DFT results

rev-vdW-DF2 run on reaction MoH2Cp2* → MoH2(Cp)* + (Cp)* on Mo(110) precovered with 6.8 O per nm², lateral cell area: 1.75 nm² (remark: this method missed its lab check on clean surfaces' barriers) finished: reaction barrier measured from the adsorbed reactant = 0.06 eV, apparent activation barrier, referenced to the gas-phase reactant = -2.99 eV
r2SCAN+rVV10//rev-vdW-DF2 run on reaction cyclo[C(CH2CH3)CH2CH2CHCH]* → EtCpH* + H* on Ir(111), EtCpH: 1-ethylcyclopentadiene (remark: the same calculation in rev-vdW-DF2 missed its lab check) finished: reaction barrier measured from the adsorbed reactant = 0.28 eV
r2SCAN+rVV10//rev-vdW-DF2 run on the reaction SiI* → I* + Si* on Si-terminated TaSi2(10-12) (remark: the same calculation in rev-vdW-DF2 missed its lab check; the saddle is mainly another motion than the bond's breaking) finished: reaction barrier measured from the adsorbed reactant = 0.55 eV
r2SCAN+rVV10//rev-vdW-DF2 run on rearrangement of adsorbed Ta(NH)Cl5 to adsorbed Ta(HCl)NCl4 on the N-terminated (10-11) surface of ε-TaN (remark: the same calculation in rev-vdW-DF2 missed its lab check; the path may rise further; only an estimate, as no saddle converged; the top lies below the separated reactants or products) finished: reaction barrier measured from the adsorbed reactant = 0.64 eV
rev-vdW-DF2 run on CCCCC* → CCCC* + C* on Ru/Si-terminated RuSi(110) (CsCl structure) (remark: this method missed its lab check) finished: reaction barrier measured from the adsorbed reactant = 1.74 eV
RPBE//rev-vdW-DF2 run on reaction Al(N(CH3)2)I2* → AlI2* + N(CH3)2* on Al-terminated θ-CuAl2(001) finished: reaction barrier measured from the adsorbed reactant = 0.78 eV, apparent activation barrier, referenced to the gas-phase reactant = -0.37 eV
r2SCAN+rVV10//rev-vdW-DF2 run on Al(CH3)2F(a) → Al(CH3)2(a) + F(a) on CoAl(110)-Al/Co (remark: the same calculation in rev-vdW-DF2 missed its lab check; the slab's lower magnetic state isn't used) finished: reaction barrier measured from the adsorbed reactant = 0.37 eV, apparent activation barrier, referenced to the gas-phase reactant = -1.00 eV
r2SCAN+rVV10//rev-vdW-DF2 run on Ru(CO)2* → Ru(CO)* + CO* on Ru(0001) (remark: the same calculation in rev-vdW-DF2 missed its lab check) finished: reaction barrier measured from the adsorbed reactant = 0.51 eV
r2SCAN+rVV10//rev-vdW-DF2 run on reaction Ni(CH2CHCH2)(Cp)* → Ni(CH2CCH2)(Cp)* + H* on Si-terminated NiSi2(111) (remark: the same calculation in rev-vdW-DF2 missed its lab check; only an estimate, as no saddle converged) finished: reaction barrier measured from the adsorbed reactant = 1.08 eV, apparent activation barrier, referenced to the gas-phase reactant = -0.85 eV
rev-vdW-DF2 run on the reaction H2O* → OH* + H* on Ni/Si-terminated NiSi(010) (axes b < a < c) (remark: this method missed its lab check) finished: reaction barrier measured from the adsorbed reactant = 0.15 eV, apparent activation barrier, referenced to the gas-phase reactant = -0.45 eV
rev-vdW-DF2 run on dissociation of adsorbed SiH3Br into SiH2Br* and H* on Si-terminated Mo3Si(110) (remark: this method missed its lab check; it probably has a faster way to split; the top lies below the separated reactants or products) finished: reaction barrier measured from the adsorbed reactant = 0.16 eV, apparent activation barrier, referenced to the gas-phase reactant = -1.48 eV
optB88-vdW//rev-vdW-DF2 run on SiBrCl2* → SiBrCl* + Cl* on the Si-terminated tetragonal WSi2(112) surface (remark: the same calculation in rev-vdW-DF2 missed its lab check) finished: reaction barrier measured from the adsorbed reactant = 0.30 eV
optB88-vdW//rev-vdW-DF2 run on CH3C* → CH2C* + H* on the Si-terminated tetragonal MoSi2(112) surface (remark: the same calculation in rev-vdW-DF2 missed its lab check) finished: reaction barrier measured from the adsorbed reactant = 1.31 eV
optB88-vdW//rev-vdW-DF2 run on CH3N(C)CH2CH2N* → CH3NCH2CH2N* + C* on Al/Ni-terminated NiAl(110) (remark: the same calculation in rev-vdW-DF2 missed its lab check) finished: reaction barrier measured from the adsorbed reactant = 1.05 eV
r2SCAN+rVV10//rev-vdW-DF2 run on breakdown of CCCHCCC already adsorbed on Al/Ir-terminated IrAl(110) into CCHCC* and C2* (remark: the same calculation in rev-vdW-DF2 missed its lab check) finished: reaction barrier measured from the adsorbed reactant = 1.42 eV
RPBE//rev-vdW-DF2 run on elementary step cyclo[C(CH3)CH2CH2CH2CH2]* → cyclo[C(CH3)CH2CH2CH2CH]* + H* on the Pt(111) surface finished: reaction barrier measured from the adsorbed reactant = 0.62 eV
rev-vdW-DF2 run on cyclo[CH(SiI3)CHCHCHCH]* to cyclo[CH(SiI2)CHCHCHCH]* + I* over Si-terminated C54-TiSi2(111) (remark: this method missed its lab check; the barrier may be too low, as DFT didn't follow the whole path) finished: reaction barrier measured from the adsorbed reactant = 0.63 eV, apparent activation barrier, referenced to the gas-phase reactant = -0.35 eV
rev-vdW-DF2 run on surface reaction HCOOH(ads) → HCO(ads) + OH(ads) on CH2CHCH2-covered Rh(111) (3.0 CH2CHCH2 per nm²), lateral cell area: 1.01 nm² (remark: this method missed its lab check on clean surfaces' barriers) finished: reaction barrier measured from the adsorbed reactant = 0.24 eV, reverse barrier referenced to the products adsorbed separately = 0.48 eV, ΔΔE_TS (covered − clean, each vs. gas phase) = -0.07 eV
optB88-vdW//rev-vdW-DF2 run on dissociation of cyclo[CH2CH2CH2CHCHCH]* into chd* and H* on the Ni(111) surface, chd: 1,3-cyclohexadiene (remark: the same calculation in rev-vdW-DF2 missed its lab check) finished: reaction barrier measured from the adsorbed reactant = 0.66 eV
RPBE//rev-vdW-DF2 run on CH3NCH* → CH3N* + CH* on W(110) finished: reaction barrier measured from the adsorbed reactant = 0.57 eV
RPBE//rev-vdW-DF2 run on CH3CHCHC(CH3)O(a) → CH3CCHC(CH3)O(a) + H(a) on RhAl(110)-Al/Rh finished: reaction barrier measured from the adsorbed reactant = 0.85 eV, apparent activation barrier, referenced to the gas-phase reactant = 0.62 eV
rev-vdW-DF2 run on the reaction CNH2* → NH2* + C* on Mo/N-terminated β-Mo2N(001) (remark: this method missed its lab check) finished: reaction barrier measured from the adsorbed reactant = 0.59 eV
r2SCAN+rVV10//rev-vdW-DF2 run on dissociation of adsorbed C2H6 into C2H5* and H* on Si-terminated CoSi2(111) (remark: the same calculation in rev-vdW-DF2 missed its lab check) finished: reaction barrier measured from the adsorbed reactant = 1.07 eV, apparent activation barrier, referenced to the gas-phase reactant = 0.87 eV
r2SCAN+rVV10//rev-vdW-DF2 run on SiH2OC(CH3)(CHC(CH3)(O))_ads → acac_ads + SiH2_ads on PtSi(011) (Si termination, b < a < c), acac: acetylacetonate (remark: the same calculation in rev-vdW-DF2 missed its lab check; a much lower path may exist) finished: reaction barrier measured from the adsorbed reactant = 1.30 eV
r2SCAN+rVV10//rev-vdW-DF2 run on NH2(a) → NH(a) + H(a) on Al3Sc(111)-Al/Sc (remark: the same calculation in rev-vdW-DF2 missed its lab check) finished: reaction barrier measured from the adsorbed reactant = 1.01 eV
RPBE//rev-vdW-DF2 run on CHC(CF)O(a) → CHC(C)O(a) + F(a) on the Cu(111) facet finished: reaction barrier measured from the adsorbed reactant = 1.00 eV
optB88-vdW//rev-vdW-DF2 run on CH3CH2C(a) → CH3CHC(a) + H(a) on the Co(0001) facet (remark: the same calculation in rev-vdW-DF2 missed its lab check) finished: reaction barrier measured from the adsorbed reactant = 0.67 eV
optB88-vdW//rev-vdW-DF2 run on Ti(NH3)Cl(a) → Ti(NH2)Cl(a) + H(a) on TiN(100)-N/Ti (remark: the same calculation in rev-vdW-DF2 missed its lab check) finished: reaction barrier measured from the adsorbed reactant = 0.44 eV
rev-vdW-DF2 run on reaction SiH2SiH2* → 2 SiH2* on Co/Si-terminated CoSi(100) precovered with 12.8 Si per nm², lateral cell area: 1.17 nm² (remark: this method missed its lab check on clean surfaces' barriers; the surface itself rearranges) finished: reaction barrier measured from the adsorbed reactant = 1.15 eV
optB88-vdW//rev-vdW-DF2 run on dissociation of adsorbed AlHCl into AlH* and Cl* on Al-terminated RuAl(100) (remark: the same calculation in rev-vdW-DF2 missed its lab check) finished: reaction barrier measured from the adsorbed reactant = 0.47 eV
r2SCAN+rVV10//rev-vdW-DF2 run on CH3CH2CH* dissociation into CH3CH2C* + H* on ScSi(010) (Sc/Si termination, c < a < b setting) (remark: the same calculation in rev-vdW-DF2 missed its lab check; the program warned about an electronic state) finished: reaction barrier measured from the adsorbed reactant = 0.97 eV